DFT results

Compound  System  Functional  Contribution of yttrium 5s atomic orbitals to the molecular orbital holding the excess electron in the rearranged anion [%]  Contribution of yttrium 4d atomic orbitals to the molecular orbital holding the excess electron in the rearranged anion [%]  Share of the molecular orbital holding the rearranged anion's excess electron that falls outside the free atoms' occupied shells [%]  Root-mean-square (RMS) radius of the attached electron's orbital in the structurally rearranged anion [angstrom]
gaseous YPhCl2  name: dichloro(phenyl)yttrium  ωB97M-V//ωB97X-D3(BJ)  42  33  22  2.2